DFT results

film of La2SiO5(100) on Sr2NBr(0001)
functional: r2SCAN+rVV10
work of interfacial separation: 0.25 J/m2
shortest interatomic distance across the interface: 3.21 Å
interface dipole: -0.20 eV

film of V5Si3(101) on Cu3Au(111)
functional: r2SCAN+rVV10
work of interfacial separation: 3.29 J/m2
shortest interatomic distance across the interface: 2.37 Å
contact potential difference Φ(film) − Φ(substrate): -0.66 eV